Relaxed structures from a DFT study of Mn substituting for Al at the coincidence interface of RuAl(110) with O-terminated α-quartz SiO2(0001)

They can include metastable forms and reference structures, such as a clean host or a free molecule. Learned potentials proposed many of the starting structures, and made any amorphous part.

A slab (Al65MnO72Ru66Si30, net moment 5.7 μB), relaxed in r2SCAN with the first 38 atoms held:
234
Lattice="0 8.4365 0 -14.9137 0 0 0 0 36.77" pbc="T T F"
Si -7.204 1.386 15.148
Si -12.244 1.448 15.185
Si -4.684 5.603 15.159
Si -9.737 5.685 15.162
Si -14.626 5.866 15.25
Si -2.287 1.564 15.309
O -5.94 1.934 15.997
O -3.353 5.96 16.013
O -13.342 0.714 16.137
O -10.944 1.733 16.104
O -10.786 4.905 16.141
O -5.75 5.009 16.231
O -13.321 6.007 16.181
O -8.534 6.11 16.173
O -8.107 0.61 16.287
O -1.005 1.626 16.315
O -3.445 1.168 16.419
O -0.766 5.387 16.441
Al -2.356 5.418 17.439
Al -5.171 1.172 17.478
Al -14.395 1.254 17.497
Ru -10.044 3.383 17.598
Ru -6.549 3.363 17.613
Al -11.093 0.989 17.743
Al -8.234 5.227 17.739
Al -11.251 5.661 17.727
Ru -9.485 7.542 17.656
Ru -12.856 7.611 17.681
Ru -3.693 7.573 17.708
Al -8.305 1.555 17.815
Ru -0.801 3.388 17.809
Al -14.129 5.356 17.78
Ru -6.838 7.683 17.772
Al -2.236 1.227 17.909
Ru -3.743 3.349 17.896
Al -5.337 5.646 17.859
Ru -0.823 7.485 17.901
Ru -12.723 3.238 17.984
O -13.852 2.838 6.516
O -3.94 2.79 6.52
O -1.364 6.989 6.504
O -8.907 2.72 6.586
O -11.407 6.955 6.597
O -6.419 6.984 6.592
O -14.808 1.983 7.497
O -4.861 2.013 7.595
O -12.311 6.102 7.625
O -2.321 6.217 7.551
O -9.785 1.904 7.669
O -7.321 6.194 7.673
Si -13.894 3.189 8.094
Si -8.885 3.176 8.137
Si -3.903 3.239 8.072
Si -6.386 7.439 8.143
Si -1.37 7.437 8.057
Si -11.425 7.354 8.165
O -2.024 0.366 8.549
O -9.603 4.502 8.648
O -4.53 4.609 8.582
O -12.162 0.229 8.694
O -7.047 0.357 8.651
O -14.597 4.505 8.655
O -2.671 2.876 9.045
O -12.681 2.799 9.082
O -7.62 2.885 9.101
O -10.179 7.028 9.141
O -5.139 7.108 9.112
O -0.158 7.074 9.058
Si -2.125 1.498 9.686
Si -14.579 5.692 9.74
Si -4.608 5.717 9.746
Si -12.166 1.428 9.769
Si -7.103 1.506 9.776
Si -9.632 5.644 9.784
O -10.678 1.66 10.346
O -13.098 5.897 10.349
O -0.686 1.807 10.356
O -8.163 5.87 10.413
O -3.164 5.987 10.425
O -5.651 1.749 10.45
O -3.145 0.978 10.831
O -8.156 1.051 10.916
O -5.642 5.191 10.875
O -13.168 1.053 10.992
O -10.643 5.183 10.966
O -0.664 5.326 10.96
Si -4.582 1.187 11.531
Si -9.639 1.252 11.516
Si -7.1 5.387 11.538
Si -14.644 1.339 11.579
Si -12.116 5.462 11.561
Si -2.138 5.508 11.582
O -5.074 8.215 12.142
O -0.334 0.001 12.245
O -7.546 3.987 12.212
O -2.606 4.081 12.176
O -10.072 8.3 12.213
O -12.646 4.135 12.306
O -9.653 2.457 12.591
O -12.094 6.668 12.632
O -4.419 2.253 12.74
O -14.619 2.487 12.719
O -7.03 6.534 12.672
O -2.111 6.603 12.781
Si -8.616 3.459 13.312
Si -3.534 3.455 13.337
Si -6.039 7.633 13.307
Si -11.106 7.739 13.32
Si -13.642 3.555 13.438
Si -1.216 7.783 13.425
O -6.902 0.408 13.913
O -11.974 0.524 13.895
O -4.506 4.581 13.928
O -9.375 4.741 13.912
O -14.522 4.74 14.098
O -2.161 0.431 14.164
O -7.92 2.687 14.529
O -5.181 6.995 14.502
O -10.321 7.053 14.541
O -12.827 2.853 14.633
O -2.597 2.951 14.567
O -0.221 7.22 14.566
Ru -12.733 1.353 19.647
Ru -6.719 1.248 19.701
Ru -3.726 5.443 19.715
Ru -9.724 5.491 19.736
Ru -0.831 5.542 19.743
Ru -0.733 1.233 19.795
Ru -9.74 1.26 19.775
Ru -3.823 1.292 19.784
Al -8.243 3.376 19.762
Al -5.326 3.401 19.85
Ru -12.699 5.44 19.759
Ru -6.782 5.498 19.776
Al -11.22 7.583 19.752
Al -5.239 7.584 19.802
Al -14.32 3.422 19.932
Al -11.105 3.402 19.913
Al -2.23 3.352 19.897
Al -14.138 7.593 19.855
Al -8.26 7.598 19.857
Al -2.348 7.637 19.881
Al -8.213 1.25 21.87
Al -14.183 1.265 21.912
Al -11.239 1.278 21.887
Al -5.289 1.276 21.912
Al -2.285 1.257 21.895
Ru -12.714 3.381 21.929
Ru -9.695 3.365 21.94
Ru -6.774 3.383 21.901
Ru -3.778 3.369 21.925
Al -14.218 5.49 21.892
Al -11.202 5.477 21.896
Al -8.259 5.503 21.898
Al -5.246 5.476 21.874
Al -2.292 5.491 21.914
Ru -12.691 7.591 21.893
Ru -9.748 7.602 21.908
Ru -6.74 7.588 21.921
Ru -3.793 7.595 21.925
Ru -0.78 7.592 21.912
Ru -0.798 3.373 21.979
Ru -12.715 1.246 24.021
Ru -9.723 1.28 24.011
Ru -6.76 1.267 24.02
Ru -3.772 1.263 24.013
Ru -0.787 1.264 24.01
Al -11.236 3.374 24.024
Al -8.217 3.377 24.042
Al -5.278 3.371 24.028
Ru -12.72 5.5 24.014
Ru -9.726 5.469 24.028
Ru -6.748 5.483 24.005
Ru -3.781 5.487 24.017
Ru -0.785 5.484 24.012
Al -14.215 7.592 24.012
Al -11.21 7.592 24.021
Al -8.264 7.591 24.028
Al -5.264 7.596 24.042
Al -2.268 7.591 24.024
Al -14.175 3.373 24.056
Al -2.3 3.374 24.053
Al -11.219 1.264 26.035
Al -11.232 5.484 26.038
Al -8.235 1.234 26.09
Al -14.223 1.296 26.084
Al -5.266 1.27 26.113
Al -2.271 1.26 26.103
Ru -3.796 3.373 26.139
Ru -0.786 3.373 26.145
Al -14.221 5.449 26.085
Al -8.221 5.516 26.091
Al -5.274 5.479 26.111
Al -2.273 5.487 26.105
Ru -6.76 7.595 26.141
Ru -3.745 7.593 26.13
Ru -12.624 3.371 26.248
Ru -9.683 3.377 26.243
Ru -6.819 3.374 26.197
Ru -12.771 7.592 26.237
Ru -9.827 7.59 26.24
Ru -0.719 7.59 26.187
Ru -9.78 1.196 28.14
Ru -12.675 1.336 28.141
Ru -12.683 5.412 28.141
Ru -9.78 5.555 28.138
Al -5.244 7.601 28.141
Al -14.306 3.37 28.235
Al -5.283 3.367 28.185
Al -2.293 3.36 28.167
Al -8.151 7.593 28.229
Al -2.25 7.603 28.193
Ru -0.781 1.244 28.254
Ru -6.76 1.283 28.269
Ru -3.755 1.262 28.284
Ru -6.753 5.467 28.277
Ru -3.765 5.485 28.279
Ru -0.783 5.501 28.256
Ru -14.068 7.6 28.437
Ru -10.962 3.378 28.487
Ru -8.388 3.372 28.451
Ru -11.487 7.592 28.472
Al -2.259 5.437 30.149
Al -14.131 1.187 30.162
Al -5.244 1.219 30.154
Al -8.345 1.363 30.166
Ru -12.757 3.378 30.217
Al -8.354 5.376 30.169
Al -5.256 5.534 30.153
Al -14.122 5.568 30.165
Ru -9.687 7.591 30.213
Al -11.231 1.256 30.267
Mn -2.26 1.306 30.277
Al -11.235 5.495 30.268

A slab (Al65MnO72Ru66Si30, net moment 3.8 μB), relaxed in r2SCAN with the first 38 atoms held:
234
Lattice="0 8.4365 0 -14.9137 0 0 0 0 36.77" pbc="T T F"
Si -7.204 1.386 15.148
Si -12.244 1.448 15.185
Si -4.684 5.603 15.159
Si -9.737 5.685 15.162
Si -14.626 5.866 15.25
Si -2.287 1.564 15.309
O -5.94 1.934 15.997
O -3.353 5.96 16.013
O -13.342 0.714 16.137
O -10.944 1.733 16.104
O -10.786 4.905 16.141
O -5.75 5.009 16.231
O -13.321 6.007 16.181
O -8.534 6.11 16.173
O -8.107 0.61 16.287
O -1.005 1.626 16.315
O -3.445 1.168 16.419
O -0.766 5.387 16.441
Al -2.356 5.418 17.439
Al -5.171 1.172 17.478
Al -14.395 1.254 17.497
Ru -10.044 3.383 17.598
Ru -6.549 3.363 17.613
Al -11.093 0.989 17.743
Al -8.234 5.227 17.739
Al -11.251 5.661 17.727
Ru -9.485 7.542 17.656
Ru -12.856 7.611 17.681
Ru -3.693 7.573 17.708
Al -8.305 1.555 17.815
Ru -0.801 3.388 17.809
Al -14.129 5.356 17.78
Ru -6.838 7.683 17.772
Al -2.236 1.227 17.909
Ru -3.743 3.349 17.896
Al -5.337 5.646 17.859
Ru -0.823 7.485 17.901
Ru -12.723 3.238 17.984
O -13.852 2.837 6.515
O -3.941 2.79 6.519
O -1.365 6.989 6.503
O -8.907 2.718 6.585
O -11.407 6.955 6.596
O -6.419 6.983 6.591
O -14.807 1.982 7.496
O -2.32 6.217 7.55
O -4.861 2.013 7.594
O -12.311 6.101 7.624
O -9.784 1.903 7.668
O -7.321 6.193 7.672
Si -13.894 3.188 8.093
Si -8.885 3.175 8.136
Si -3.903 3.239 8.071
Si -6.386 7.439 8.142
Si -1.37 7.437 8.056
Si -11.424 7.353 8.164
O -2.024 0.365 8.549
O -9.602 4.502 8.647
O -4.53 4.608 8.582
O -12.162 0.228 8.693
O -7.047 0.356 8.65
O -14.597 4.504 8.655
O -2.67 2.876 9.043
O -12.681 2.798 9.081
O -7.619 2.884 9.099
O -10.178 7.027 9.14
O -5.138 7.108 9.111
O -0.157 7.073 9.055
Si -2.125 1.497 9.685
Si -14.579 5.692 9.739
Si -4.608 5.716 9.745
Si -12.165 1.428 9.768
Si -7.102 1.506 9.775
Si -9.632 5.643 9.782
O -10.678 1.659 10.345
O -13.098 5.896 10.348
O -5.651 1.749 10.45
O -0.685 1.806 10.355
O -8.163 5.869 10.413
O -3.164 5.987 10.424
O -3.145 0.978 10.831
O -8.156 1.051 10.915
O -5.642 5.191 10.874
O -13.168 1.052 10.991
O -10.643 5.182 10.965
O -0.664 5.327 10.96
Si -4.581 1.188 11.53
Si -9.639 1.252 11.515
Si -7.1 5.387 11.537
Si -14.644 1.339 11.578
Si -12.115 5.462 11.56
Si -2.138 5.508 11.581
O -5.073 8.215 12.143
O -0.334 0.001 12.245
O -7.545 3.987 12.212
O -2.605 4.081 12.176
O -10.07 8.3 12.214
O -12.645 4.136 12.307
O -9.652 2.458 12.589
O -12.093 6.669 12.63
O -4.419 2.253 12.739
O -14.618 2.488 12.717
O -7.029 6.535 12.671
O -2.111 6.603 12.78
Si -8.616 3.459 13.311
Si -3.534 3.455 13.336
Si -6.039 7.633 13.307
Si -11.105 7.739 13.32
Si -13.642 3.555 13.438
Si -1.216 7.783 13.425
O -6.902 0.408 13.913
O -11.974 0.524 13.895
O -4.505 4.581 13.928
O -9.375 4.741 13.912
O -14.522 4.74 14.098
O -2.161 0.431 14.164
O -7.92 2.687 14.529
O -5.181 6.995 14.502
O -10.321 7.053 14.541
O -12.827 2.853 14.633
O -2.597 2.951 14.567
O -0.221 7.22 14.565
Ru -12.732 1.355 19.647
Ru -6.721 1.249 19.701
Ru -3.726 5.445 19.715
Ru -9.724 5.492 19.737
Ru -0.832 5.544 19.742
Ru -0.733 1.233 19.795
Ru -9.74 1.259 19.776
Ru -3.822 1.291 19.785
Al -8.245 3.376 19.759
Al -5.326 3.401 19.848
Ru -12.7 5.441 19.759
Ru -6.782 5.498 19.776
Al -11.221 7.583 19.753
Al -5.24 7.586 19.804
Al -14.32 3.423 19.93
Al -11.103 3.403 19.913
Al -2.232 3.353 19.893
Al -14.136 7.594 19.855
Al -8.26 7.599 19.858
Al -2.348 7.638 19.882
Al -8.213 1.248 21.873
Al -14.184 1.268 21.913
Al -11.24 1.278 21.889
Al -5.291 1.275 21.911
Al -2.285 1.258 21.896
Ru -12.711 3.381 21.924
Ru -9.694 3.364 21.942
Ru -6.78 3.382 21.897
Ru -3.78 3.369 21.92
Al -14.218 5.491 21.891
Al -11.205 5.478 21.896
Al -8.256 5.504 21.899
Al -5.248 5.476 21.874
Al -2.293 5.493 21.915
Ru -12.693 7.594 21.896
Ru -9.747 7.603 21.909
Ru -6.74 7.588 21.924
Ru -3.792 7.596 21.925
Ru -0.779 7.595 21.913
Ru -0.8 3.375 21.971
Ru -12.718 1.244 24.024
Ru -9.724 1.28 24.012
Ru -6.758 1.264 24.024
Ru -3.774 1.265 24.014
Ru -0.788 1.265 24.012
Al -14.166 3.375 24.034
Al -11.241 3.374 24.021
Al -8.213 3.376 24.05
Al -5.293 3.371 24.007
Al -2.301 3.376 24.037
Ru -12.724 5.506 24.013
Ru -9.726 5.466 24.023
Ru -6.744 5.484 24.011
Ru -3.784 5.487 24.018
Ru -0.785 5.489 24.014
Al -14.219 7.595 24.026
Al -11.212 7.593 24.022
Al -8.263 7.589 24.032
Al -5.258 7.596 24.047
Al -2.27 7.592 24.026
Al -11.222 1.266 26.037
Al -11.234 5.484 26.023
Al -8.232 1.233 26.091
Al -14.233 1.289 26.098
Al -5.259 1.26 26.13
Al -2.274 1.257 26.108
Ru -3.826 3.376 26.099
Ru -0.764 3.38 26.105
Al -14.226 5.468 26.098
Al -8.223 5.511 26.085
Al -5.263 5.489 26.132
Al -2.275 5.498 26.108
Ru -6.748 7.592 26.144
Ru -3.734 7.594 26.14
Ru -12.634 3.373 26.239
Ru -9.697 3.37 26.246
Ru -6.815 3.37 26.214
Ru -9.824 7.59 26.233
Ru -0.732 7.596 26.206
Ru -12.763 7.602 26.253
Al -2.304 3.378 27.988
Ru -9.783 1.17 28.144
Ru -12.675 1.361 28.141
Ru -12.671 5.422 28.125
Ru -9.787 5.549 28.121
Al -14.331 3.389 28.217
Al -5.252 3.372 28.19
Al -8.143 7.581 28.206
Al -5.226 7.592 28.158
Ru -6.766 1.279 28.274
Ru -3.732 1.268 28.326
Ru -0.802 1.264 28.295
Ru -6.765 5.457 28.268
Ru -3.734 5.483 28.328
Ru -0.804 5.501 28.293
Al -2.245 7.597 28.257
Ru -8.397 3.348 28.441
Ru -14.088 7.622 28.45
Ru -10.981 3.371 28.496
Ru -11.484 7.599 28.503
Al -5.265 1.25 30.136
Al -5.268 5.495 30.135
Al -14.094 1.194 30.172
Al -8.379 1.369 30.185
Al -2.22 1.978 30.225
Ru -12.81 3.454 30.187
Al -2.224 4.775 30.224
Al -8.36 5.291 30.162
Al -14.109 5.65 30.153
Ru -9.634 7.513 30.183
Mn -11.234 1.26 30.33
Al -11.228 5.486 30.265

A slab (Al65MnO72Ru66Si30, net moment 5.2 μB), relaxed in r2SCAN with the first 38 atoms held:
234
Lattice="0 8.4365 0 -14.9137 0 0 0 0 36.77" pbc="T T F"
Si -7.204 1.386 15.148
Si -12.244 1.448 15.185
Si -4.684 5.603 15.159
Si -9.737 5.685 15.162
Si -14.626 5.866 15.25
Si -2.287 1.564 15.309
O -5.94 1.934 15.997
O -3.353 5.96 16.013
O -13.342 0.714 16.137
O -10.944 1.733 16.104
O -10.786 4.905 16.141
O -5.75 5.009 16.231
O -13.321 6.007 16.181
O -8.534 6.11 16.173
O -8.107 0.61 16.287
O -1.005 1.626 16.315
O -3.445 1.168 16.419
O -0.766 5.387 16.441
Al -2.356 5.418 17.439
Al -5.171 1.172 17.478
Al -14.395 1.254 17.497
Ru -10.044 3.383 17.598
Ru -6.549 3.363 17.613
Al -11.093 0.989 17.743
Al -8.234 5.227 17.739
Al -11.251 5.661 17.727
Ru -9.485 7.542 17.656
Ru -12.856 7.611 17.681
Ru -3.693 7.573 17.708
Al -8.305 1.555 17.815
Ru -0.801 3.388 17.809
Al -14.129 5.356 17.78
Ru -6.838 7.683 17.772
Al -2.236 1.227 17.909
Ru -3.743 3.349 17.896
Al -5.337 5.646 17.859
Ru -0.823 7.485 17.901
Ru -12.723 3.238 17.984
O -13.851 2.837 6.516
O -3.94 2.789 6.519
O -1.364 6.989 6.503
O -8.907 2.719 6.585
O -11.407 6.954 6.596
O -6.418 6.983 6.59
O -14.807 1.981 7.495
O -2.32 6.217 7.549
O -4.86 2.012 7.595
O -12.31 6.101 7.625
O -9.784 1.903 7.668
O -7.32 6.193 7.672
Si -13.894 3.188 8.093
Si -8.884 3.175 8.136
Si -3.903 3.239 8.071
Si -6.385 7.439 8.141
Si -1.37 7.436 8.056
Si -11.424 7.353 8.165
O -2.024 0.364 8.549
O -9.602 4.502 8.647
O -4.529 4.608 8.582
O -12.161 0.228 8.693
O -7.046 0.356 8.65
O -14.597 4.504 8.654
O -2.669 2.876 9.043
O -12.681 2.798 9.081
O -7.619 2.884 9.099
O -10.178 7.027 9.14
O -5.137 7.108 9.111
O -0.157 7.073 9.056
Si -2.124 1.497 9.685
Si -14.579 5.691 9.739
Si -4.607 5.716 9.745
Si -12.165 1.427 9.768
Si -7.102 1.506 9.775
Si -9.631 5.643 9.782
O -10.678 1.659 10.345
O -13.098 5.895 10.348
O -5.651 1.749 10.45
O -0.685 1.806 10.355
O -8.162 5.869 10.412
O -3.163 5.987 10.423
O -3.144 0.979 10.831
O -8.155 1.051 10.915
O -5.641 5.192 10.874
O -13.167 1.052 10.991
O -10.642 5.183 10.964
O -0.663 5.325 10.96
Si -4.581 1.188 11.531
Si -9.638 1.252 11.515
Si -7.099 5.387 11.537
Si -14.644 1.339 11.578
Si -12.115 5.462 11.56
Si -2.138 5.508 11.581
O -5.072 8.215 12.143
O -0.334 0.002 12.245
O -7.544 3.988 12.213
O -2.606 4.081 12.176
O -10.07 8.301 12.214
O -12.644 4.136 12.307
O -9.652 2.459 12.588
O -12.092 6.67 12.629
O -4.419 2.253 12.739
O -14.618 2.489 12.716
O -7.029 6.536 12.67
O -2.111 6.603 12.78
Si -8.615 3.46 13.311
Si -3.534 3.456 13.336
Si -6.038 7.633 13.307
Si -11.105 7.739 13.32
Si -13.641 3.556 13.438
Si -1.216 7.783 13.425
O -6.902 0.408 13.913
O -11.974 0.524 13.894
O -4.505 4.581 13.928
O -9.375 4.741 13.912
O -14.522 4.741 14.098
O -2.161 0.431 14.164
O -7.92 2.687 14.529
O -5.181 6.995 14.503
O -10.322 7.053 14.541
O -12.828 2.853 14.633
O -2.597 2.951 14.567
O -0.221 7.22 14.566
Ru -12.733 1.353 19.648
Ru -6.72 1.248 19.701
Ru -3.725 5.444 19.714
Ru -9.725 5.492 19.736
Ru -0.831 5.543 19.742
Ru -0.733 1.232 19.795
Ru -9.741 1.259 19.776
Ru -3.822 1.291 19.784
Al -8.245 3.376 19.759
Al -5.325 3.401 19.847
Ru -12.699 5.441 19.759
Ru -6.782 5.499 19.776
Al -11.222 7.583 19.754
Al -5.24 7.585 19.804
Al -14.32 3.422 19.93
Al -11.104 3.402 19.912
Al -2.23 3.352 19.893
Al -14.136 7.593 19.857
Al -8.261 7.599 19.859
Al -2.347 7.638 19.882
Al -8.214 1.25 21.872
Al -14.183 1.266 21.916
Al -11.241 1.278 21.889
Al -5.29 1.275 21.91
Al -2.282 1.257 21.896
Ru -12.713 3.38 21.924
Ru -9.696 3.366 21.94
Ru -6.778 3.383 21.893
Ru -3.777 3.369 21.918
Al -14.218 5.49 21.892
Al -11.205 5.478 21.897
Al -8.258 5.503 21.899
Al -5.246 5.477 21.871
Al -2.291 5.492 21.914
Ru -12.692 7.592 21.899
Ru -9.748 7.603 21.912
Ru -6.741 7.588 21.925
Ru -3.791 7.596 21.925
Ru -0.779 7.593 21.915
Ru -0.797 3.374 21.973
Ru -12.716 1.242 24.03
Ru -9.727 1.28 24.012
Ru -6.757 1.263 24.02
Ru -3.772 1.264 24.012
Ru -0.787 1.263 24.016
Al -14.166 3.372 24.039
Al -11.244 3.375 24.018
Al -8.211 3.377 24.037
Al -5.29 3.372 23.999
Al -2.296 3.375 24.039
Ru -12.725 5.504 24.018
Ru -9.729 5.47 24.025
Ru -6.744 5.488 24.005
Ru -3.781 5.488 24.014
Ru -0.785 5.486 24.015
Al -14.22 7.593 24.027
Al -11.212 7.592 24.03
Al -8.265 7.592 24.036
Al -5.259 7.597 24.049
Al -2.269 7.592 24.026
Al -11.217 1.266 26.049
Al -11.237 5.486 26.035
Al -8.236 1.235 26.083
Al -14.228 1.287 26.105
Al -5.254 1.257 26.122
Al -2.276 1.257 26.11
Ru -3.825 3.376 26.093
Ru -0.759 3.376 26.114
Al -14.226 5.464 26.101
Al -8.221 5.514 26.076
Al -5.257 5.494 26.123
Al -2.277 5.494 26.107
Ru -3.734 7.595 26.14
Ru -12.628 3.372 26.248
Ru -9.691 3.377 26.216
Ru -6.808 3.373 26.197
Ru -6.755 7.595 26.151
Ru -0.736 7.593 26.205
Ru -12.771 7.595 26.25
Ru -9.823 7.594 26.259
Al -2.31 3.371 27.988
Ru -12.677 5.412 28.142
Ru -9.769 5.556 28.119
Ru -9.743 1.185 28.166
Ru -12.67 1.333 28.15
Ru -6.775 1.307 28.245
Al -14.321 3.373 28.242
Al -5.243 3.373 28.188
Ru -6.756 5.461 28.247
Al -5.229 7.603 28.161
Ru -3.747 1.267 28.34
Ru -0.807 1.257 28.286
Ru -3.737 5.484 28.329
Ru -0.811 5.493 28.287
Al -8.132 7.599 28.267
Al -2.251 7.597 28.259
Ru -8.39 3.369 28.403
Ru -10.966 3.369 28.461
Ru -14.095 7.589 28.454
Ru -11.496 7.586 28.501
Al -8.335 5.403 30.14
Al -5.28 5.498 30.133
Al -14.121 1.181 30.157
Al -5.329 1.262 30.151
Al -2.239 1.964 30.218
Ru -12.761 3.364 30.224
Al -2.228 4.768 30.224
Al -14.124 5.541 30.154
Ru -9.738 7.553 30.206
Al -11.2 1.294 30.277
Mn -8.301 1.369 30.278
Al -11.219 5.436 30.265

A slab (Al65MnO72Ru66Si30, net moment 5.8 μB), relaxed in r2SCAN with the first 38 atoms held:
234
Lattice="0 8.4365 0 -14.9137 0 0 0 0 36.77" pbc="T T F"
Si -7.204 1.386 15.148
Si -12.244 1.448 15.185
Si -4.684 5.603 15.159
Si -9.737 5.685 15.162
Si -14.626 5.866 15.25
Si -2.287 1.564 15.309
O -5.94 1.934 15.997
O -3.353 5.96 16.013
O -13.342 0.714 16.137
O -10.944 1.733 16.104
O -10.786 4.905 16.141
O -5.75 5.009 16.231
O -13.321 6.007 16.181
O -8.534 6.11 16.173
O -8.107 0.61 16.287
O -1.005 1.626 16.315
O -3.445 1.168 16.419
O -0.766 5.387 16.441
Al -2.356 5.418 17.439
Al -5.171 1.172 17.478
Al -14.395 1.254 17.497
Ru -10.044 3.383 17.598
Ru -6.549 3.363 17.613
Al -11.093 0.989 17.743
Al -8.234 5.227 17.739
Al -11.251 5.661 17.727
Ru -9.485 7.542 17.656
Ru -12.856 7.611 17.681
Ru -3.693 7.573 17.708
Al -8.305 1.555 17.815
Ru -0.801 3.388 17.809
Al -14.129 5.356 17.78
Ru -6.838 7.683 17.772
Al -2.236 1.227 17.909
Ru -3.743 3.349 17.896
Al -5.337 5.646 17.859
Ru -0.823 7.485 17.901
Ru -12.723 3.238 17.984
O -13.851 2.838 6.516
O -3.94 2.79 6.52
O -1.363 6.989 6.504
O -8.908 2.719 6.586
O -11.407 6.955 6.597
O -6.419 6.984 6.591
O -14.808 1.983 7.496
O -4.861 2.013 7.595
O -12.311 6.102 7.625
O -2.321 6.217 7.551
O -9.785 1.904 7.669
O -7.321 6.194 7.673
Si -13.894 3.189 8.094
Si -8.885 3.176 8.137
Si -3.903 3.239 8.072
Si -6.386 7.439 8.142
Si -1.37 7.437 8.057
Si -11.424 7.354 8.165
O -2.024 0.366 8.549
O -9.603 4.502 8.648
O -4.53 4.609 8.582
O -12.162 0.229 8.693
O -7.047 0.357 8.651
O -14.597 4.505 8.655
O -2.67 2.876 9.045
O -12.681 2.799 9.082
O -7.62 2.885 9.1
O -10.179 7.028 9.141
O -5.139 7.108 9.112
O -0.158 7.074 9.057
Si -2.125 1.498 9.686
Si -14.579 5.693 9.739
Si -4.608 5.717 9.746
Si -12.166 1.428 9.768
Si -7.103 1.506 9.776
Si -9.632 5.644 9.783
O -10.679 1.659 10.346
O -13.098 5.897 10.349
O -0.686 1.807 10.356
O -8.163 5.869 10.413
O -3.164 5.987 10.425
O -5.652 1.749 10.45
O -3.145 0.978 10.83
O -8.156 1.051 10.916
O -5.642 5.191 10.874
O -13.168 1.052 10.992
O -10.643 5.183 10.965
O -0.664 5.326 10.96
Si -4.581 1.187 11.531
Si -9.639 1.252 11.515
Si -7.1 5.387 11.538
Si -14.644 1.339 11.578
Si -12.116 5.461 11.561
Si -2.138 5.508 11.582
O -5.074 8.215 12.142
O -0.335 0.001 12.245
O -7.546 3.987 12.212
O -2.606 4.081 12.176
O -10.071 8.3 12.213
O -12.646 4.135 12.306
O -9.653 2.457 12.59
O -12.093 6.668 12.631
O -4.419 2.253 12.74
O -14.619 2.487 12.718
O -7.029 6.535 12.671
O -2.111 6.603 12.781
Si -8.616 3.459 13.312
Si -3.534 3.455 13.337
Si -6.039 7.633 13.307
Si -11.106 7.739 13.32
Si -13.642 3.555 13.438
Si -1.216 7.783 13.425
O -6.902 0.408 13.913
O -11.974 0.524 13.895
O -4.506 4.581 13.928
O -9.375 4.741 13.912
O -14.522 4.74 14.098
O -2.161 0.431 14.164
O -7.92 2.687 14.529
O -5.181 6.995 14.502
O -10.321 7.053 14.541
O -12.827 2.853 14.633
O -2.597 2.951 14.567
O -0.221 7.22 14.566
Ru -12.732 1.354 19.648
Ru -6.72 1.25 19.701
Ru -3.726 5.445 19.715
Ru -9.725 5.493 19.736
Ru -0.831 5.544 19.742
Ru -0.733 1.233 19.795
Ru -9.741 1.26 19.775
Ru -3.822 1.292 19.784
Al -8.245 3.377 19.76
Al -5.325 3.402 19.848
Ru -12.699 5.442 19.76
Ru -6.782 5.499 19.776
Al -11.221 7.584 19.754
Al -5.24 7.586 19.803
Al -14.32 3.423 19.93
Al -11.104 3.403 19.913
Al -2.231 3.353 19.893
Al -14.137 7.595 19.856
Al -8.26 7.6 19.857
Al -2.347 7.639 19.881
Al -14.184 1.268 21.914
Al -11.24 1.279 21.889
Al -8.214 1.251 21.872
Al -5.291 1.276 21.91
Al -2.283 1.258 21.895
Ru -12.711 3.382 21.926
Ru -9.696 3.366 21.941
Ru -6.778 3.384 21.896
Ru -3.777 3.37 21.92
Al -14.218 5.491 21.893
Al -11.203 5.479 21.897
Al -8.26 5.504 21.898
Al -5.246 5.477 21.872
Al -2.291 5.493 21.914
Ru -12.692 7.592 21.897
Ru -9.747 7.604 21.91
Ru -6.741 7.588 21.925
Ru -3.792 7.597 21.925
Ru -0.779 7.594 21.913
Ru -0.799 3.375 21.973
Ru -12.717 1.246 24.026
Ru -9.724 1.281 24.013
Ru -6.758 1.265 24.021
Ru -3.772 1.265 24.011
Ru -0.788 1.264 24.013
Al -14.166 3.374 24.039
Al -11.239 3.376 24.023
Al -8.213 3.379 24.043
Al -5.291 3.373 24.005
Al -2.298 3.376 24.041
Ru -12.722 5.505 24.015
Ru -9.726 5.471 24.028
Ru -6.748 5.488 24.004
Ru -3.782 5.488 24.013
Ru -0.786 5.486 24.015
Al -14.221 7.594 24.023
Al -11.211 7.594 24.024
Al -8.263 7.593 24.036
Al -5.26 7.597 24.048
Al -2.269 7.592 24.025
Al -11.219 1.267 26.039
Al -11.232 5.485 26.037
Al -8.234 1.233 26.087
Al -14.231 1.288 26.1
Al -5.256 1.258 26.121
Al -2.274 1.257 26.106
Ru -3.824 3.373 26.1
Ru -0.759 3.376 26.115
Al -14.222 5.463 26.094
Al -8.222 5.516 26.087
Al -5.266 5.49 26.112
Al -2.279 5.493 26.107
Ru -3.736 7.593 26.138
Ru -9.682 3.377 26.237
Ru -6.81 3.373 26.202
Ru -12.773 7.597 26.239
Ru -9.827 7.591 26.247
Ru -6.752 7.595 26.152
Ru -0.734 7.593 26.204
Ru -12.627 3.374 26.251
Al -2.306 3.386 27.998
Ru -9.771 1.197 28.142
Ru -12.675 1.34 28.14
Ru -12.678 5.417 28.14
Ru -9.778 5.558 28.14
Ru -6.76 1.289 28.247
Al -14.321 3.374 28.239
Al -5.254 3.384 28.203
Al -8.144 7.589 28.239
Al -5.226 7.584 28.181
Ru -3.739 1.266 28.319
Ru -0.812 1.254 28.287
Ru -6.75 5.463 28.252
Ru -3.763 5.483 28.308
Ru -0.8 5.496 28.273
Al -2.256 7.583 28.255
Ru -8.384 3.384 28.433
Ru -14.085 7.595 28.447
Ru -10.964 3.381 28.476
Ru -11.497 7.595 28.48
Al -5.28 1.251 30.126
Al -14.121 1.2 30.154
Al -8.329 1.348 30.162
Al -2.238 1.939 30.212
Ru -12.75 3.376 30.214
Al -2.28 4.878 30.191
Al -8.319 5.416 30.157
Al -14.132 5.542 30.151
Ru -9.7 7.601 30.212
Al -11.222 1.271 30.269
Al -11.227 5.487 30.269
Mn -5.278 5.481 30.277
